Calculated properties

At the r2SCAN level, Zr<sub>8</sub>Co<sub>2</sub>Ru in C2/m, monoclinic shows a ratio of absorption cross-section to particle volume for a small sphere suspended in water at wavelengths of 400 to 700 nm of 11 μm²/μm³ and a ratio of absorption cross-section to particle volume for a small sphere suspended in water at wavelengths of 700 to 1350 nm of 3.9 μm²/μm³.

At the r2SCAN level, Ni<sub>3</sub>RhGe<sub>2</sub> in Pmc2<sub>1</sub>, orthorhombic shows a ratio of absorption cross-section to particle volume for a small sphere suspended in water at wavelengths of 400 to 700 nm of 15 μm²/μm³ and a ratio of absorption cross-section to particle volume for a small sphere suspended in water at wavelengths of 700 to 1350 nm of 4.5 μm²/μm³.

At the r2SCAN level, NbPt<sub>6</sub>Al in P4/mmm, tetragonal shows a ratio of absorption cross-section to particle volume for a small sphere suspended in water at wavelengths of 400 to 700 nm of 7.4 μm²/μm³ and a ratio of absorption cross-section to particle volume for a small sphere suspended in water at wavelengths of 700 to 1350 nm of 2.5 μm²/μm³.

At the r2SCAN level, Zr<sub>3</sub>Zn<sub>11</sub> in Immm, orthorhombic shows a ratio of absorption cross-section to particle volume for a small sphere suspended in water at wavelengths of 400 to 700 nm of 15 μm²/μm³ and a ratio of absorption cross-section to particle volume for a small sphere suspended in water at wavelengths of 700 to 1350 nm of 5.6 μm²/μm³.

According to r2SCAN, HfV<sub>4</sub>Mo<sub>5</sub> in P4/mmm, tetragonal has a ratio of absorption cross-section to particle volume for a small sphere suspended in water at wavelengths of 400 to 700 nm of 11 μm²/μm³ and a ratio of absorption cross-section to particle volume for a small sphere suspended in water at wavelengths of 700 to 1350 nm of 3.9 μm²/μm³.

At the r2SCAN level, Pd<sub>3</sub>Ag<sub>4</sub> in Immm, orthorhombic shows a ratio of absorption cross-section to particle volume for a small sphere suspended in water at wavelengths of 400 to 700 nm of 22 μm²/μm³ and a ratio of absorption cross-section to particle volume for a small sphere suspended in water at wavelengths of 700 to 1350 nm of 5.9 μm²/μm³.

At the r2SCAN level, Ta<sub>4</sub>CrMn<sub>3</sub> in P4/mmm, tetragonal shows a ratio of absorption cross-section to particle volume for a small sphere suspended in water at wavelengths of 400 to 700 nm of 7.4 μm²/μm³ and a ratio of absorption cross-section to particle volume for a small sphere suspended in water at wavelengths of 700 to 1350 nm of 3.5 μm²/μm³.

At the r2SCAN level, La6ZnAl5 in Cmmm shows a ratio of absorption cross-section to particle volume for a small sphere suspended in water at wavelengths of 400 to 700 nm of 13 μm²/μm³ and a ratio of absorption cross-section to particle volume for a small sphere suspended in water at wavelengths of 700 to 1350 nm of 3.2 μm²/μm³.

According to r2SCAN, Sr<sub>2</sub>Pd<sub>4</sub>Ge<sub>3</sub>P in P-4m2, tetragonal has a ratio of absorption cross-section to particle volume for a small sphere suspended in water at wavelengths of 400 to 700 nm of 34 μm²/μm³ and a ratio of absorption cross-section to particle volume for a small sphere suspended in water at wavelengths of 700 to 1350 nm of 4.3 μm²/μm³.

According to r2SCAN, α-VIr has a ratio of absorption cross-section to particle volume for a small sphere suspended in water at wavelengths of 400 to 700 nm of 5.8 μm²/μm³ and a ratio of absorption cross-section to particle volume for a small sphere suspended in water at wavelengths of 700 to 1350 nm of 1.9 μm²/μm³.

According to r2SCAN, Ag<sub>2</sub>RhIn in P4/mmm, tetragonal has a ratio of absorption cross-section to particle volume for a small sphere suspended in water at wavelengths of 400 to 700 nm of 16 μm²/μm³ and a ratio of absorption cross-section to particle volume for a small sphere suspended in water at wavelengths of 700 to 1350 nm of 6.0 μm²/μm³.

At the r2SCAN level, Ca<sub>3</sub>AgGa<sub>3</sub>Sn<sub>2</sub> in P-62m, hexagonal shows a ratio of absorption cross-section to particle volume for a small sphere suspended in water at wavelengths of 400 to 700 nm of 15 μm²/μm³ and a ratio of absorption cross-section to particle volume for a small sphere suspended in water at wavelengths of 700 to 1350 nm of 4.1 μm²/μm³.

At the r2SCAN level, La2Ga3 in Cmcm shows a ratio of absorption cross-section to particle volume for a small sphere suspended in water at wavelengths of 400 to 700 nm of 16 μm²/μm³ and a ratio of absorption cross-section to particle volume for a small sphere suspended in water at wavelengths of 700 to 1350 nm of 5.6 μm²/μm³.

At the r2SCAN+rVV10 level, SrCa<sub>2</sub>Ni in Cmcm, orthorhombic shows a ratio of absorption cross-section to particle volume for a small sphere suspended in water at wavelengths of 400 to 700 nm of 37 μm²/μm³ and a ratio of absorption cross-section to particle volume for a small sphere suspended in water at wavelengths of 700 to 1350 nm of 7.0 μm²/μm³.

At the r2SCAN level, Ca<sub>2</sub>Ag<sub>4</sub>Zn<sub>3</sub>In in P-4m2, tetragonal shows a ratio of absorption cross-section to particle volume for a small sphere suspended in water at wavelengths of 400 to 700 nm of 30 μm²/μm³ and a ratio of absorption cross-section to particle volume for a small sphere suspended in water at wavelengths of 700 to 1350 nm of 2.4 μm²/μm³.

According to r2SCAN, V<sub>12</sub>Ge<sub>3</sub>As in Pmmm, orthorhombic has a ratio of absorption cross-section to particle volume for a small sphere suspended in water at wavelengths of 400 to 700 nm of 10 μm²/μm³ and a ratio of absorption cross-section to particle volume for a small sphere suspended in water at wavelengths of 700 to 1350 nm of 3.3 μm²/μm³.

According to r2SCAN, La<sub>2</sub>Pt<sub>5</sub>Zn<sub>3</sub> in Ibam, orthorhombic has a ratio of absorption cross-section to particle volume for a small sphere suspended in water at wavelengths of 400 to 700 nm of 15 μm²/μm³ and a ratio of absorption cross-section to particle volume for a small sphere suspended in water at wavelengths of 700 to 1350 nm of 5.0 μm²/μm³.

According to r2SCAN, Ti<sub>4</sub>NbN in C2/c, monoclinic has a ratio of absorption cross-section to particle volume for a small sphere suspended in water at wavelengths of 400 to 700 nm of 14 μm²/μm³ and a ratio of absorption cross-section to particle volume for a small sphere suspended in water at wavelengths of 700 to 1350 nm of 4.9 μm²/μm³.

According to r2SCAN, SrYB12 (strontium yttrium boride) in Fm-3m, cubic has a ratio of absorption cross-section to particle volume for a small sphere suspended in water at wavelengths of 400 to 700 nm of 4.9 μm²/μm³ and a ratio of absorption cross-section to particle volume for a small sphere suspended in water at wavelengths of 700 to 1350 nm of 22 μm²/μm³.

According to r2SCAN, Ti<sub>2</sub>NbNi<sub>2</sub> in P4/mbm, tetragonal has a ratio of absorption cross-section to particle volume for a small sphere suspended in water at wavelengths of 400 to 700 nm of 12 μm²/μm³ and a ratio of absorption cross-section to particle volume for a small sphere suspended in water at wavelengths of 700 to 1350 nm of 3.8 μm²/μm³.

At the r2SCAN level, Pd<sub>8</sub>As<sub>2</sub>Se in C2/m, monoclinic shows a ratio of absorption cross-section to particle volume for a small sphere suspended in water at wavelengths of 400 to 700 nm of 18 μm²/μm³ and a ratio of absorption cross-section to particle volume for a small sphere suspended in water at wavelengths of 700 to 1350 nm of 5.4 μm²/μm³.

At the r2SCAN+rVV10 level, BaYbCdSb<sub>2</sub> in Cmc2<sub>1</sub>, orthorhombic shows a ratio of absorption cross-section to particle volume for a small sphere suspended in water at wavelengths of 400 to 700 nm of 7.4 μm²/μm³ and a ratio of absorption cross-section to particle volume for a small sphere suspended in water at wavelengths of 700 to 1350 nm of 2.3 μm²/μm³.

According to r2SCAN, BaAgAu<sub>3</sub> in Cmcm, orthorhombic has a ratio of absorption cross-section to particle volume for a small sphere suspended in water at wavelengths of 400 to 700 nm of 25 μm²/μm³ and a ratio of absorption cross-section to particle volume for a small sphere suspended in water at wavelengths of 700 to 1350 nm of 5.3 μm²/μm³.

According to r2SCAN, Y<sub>3</sub>Ni<sub>2</sub>Si<sub>4</sub> in C2/m, monoclinic has a ratio of absorption cross-section to particle volume for a small sphere suspended in water at wavelengths of 400 to 700 nm of 18 μm²/μm³ and a ratio of absorption cross-section to particle volume for a small sphere suspended in water at wavelengths of 700 to 1350 nm of 7.1 μm²/μm³.

At the r2SCAN level, Ca<sub>2</sub>Au<sub>6</sub>Si<sub>3</sub> in P-62m, hexagonal shows a ratio of absorption cross-section to particle volume for a small sphere suspended in water at wavelengths of 400 to 700 nm of 24 μm²/μm³ and a ratio of absorption cross-section to particle volume for a small sphere suspended in water at wavelengths of 700 to 1350 nm of 4.6 μm²/μm³.

According to r2SCAN, V<sub>2</sub>Co<sub>3</sub>Si in P6<sub>3</sub>/mmc, hexagonal has a ratio of absorption cross-section to particle volume for a small sphere suspended in water at wavelengths of 400 to 700 nm of 9.2 μm²/μm³ and a ratio of absorption cross-section to particle volume for a small sphere suspended in water at wavelengths of 700 to 1350 nm of 4.1 μm²/μm³.

According to r2SCAN, Pt<sub>4</sub>Au in R-3m, rhombohedral has a ratio of absorption cross-section to particle volume for a small sphere suspended in water at wavelengths of 400 to 700 nm of 13 μm²/μm³ and a ratio of absorption cross-section to particle volume for a small sphere suspended in water at wavelengths of 700 to 1350 nm of 2.3 μm²/μm³.

According to r2SCAN, YCoGa4 in Cmcm has a ratio of absorption cross-section to particle volume for a small sphere suspended in water at wavelengths of 400 to 700 nm of 12 μm²/μm³ and a ratio of absorption cross-section to particle volume for a small sphere suspended in water at wavelengths of 700 to 1350 nm of 4.4 μm²/μm³.

According to r2SCAN, CaAl<sub>2</sub> in Imma, orthorhombic has a ratio of absorption cross-section to particle volume for a small sphere suspended in water at wavelengths of 400 to 700 nm of 11 μm²/μm³ and a ratio of absorption cross-section to particle volume for a small sphere suspended in water at wavelengths of 700 to 1350 nm of 4.4 μm²/μm³.

At the r2SCAN+rVV10 level, LaAc2ThP4 in P2/m shows a ratio of absorption cross-section to particle volume for a small sphere suspended in water at wavelengths of 400 to 700 nm of 9.8 μm²/μm³ and a ratio of absorption cross-section to particle volume for a small sphere suspended in water at wavelengths of 700 to 1350 nm of 7.1 μm²/μm³.

At the r2SCAN level, TiNbGe in P4/nmm, tetragonal shows a ratio of absorption cross-section to particle volume for a small sphere suspended in water at wavelengths of 400 to 700 nm of 12 μm²/μm³ and a ratio of absorption cross-section to particle volume for a small sphere suspended in water at wavelengths of 700 to 1350 nm of 4.8 μm²/μm³.

According to r2SCAN, LaAu in Pnma, orthorhombic has a ratio of absorption cross-section to particle volume for a small sphere suspended in water at wavelengths of 400 to 700 nm of 29 μm²/μm³ and a ratio of absorption cross-section to particle volume for a small sphere suspended in water at wavelengths of 700 to 1350 nm of 5.2 μm²/μm³.